Simulation summary

Within DFT (r2SCAN), NbW2B4 (Immm) is found to have a volume of 9.8 Å³/atom.
Within DFT (r2SCAN), InCu₈ (#139) is found to have a volume of 12.5 Å³/atom.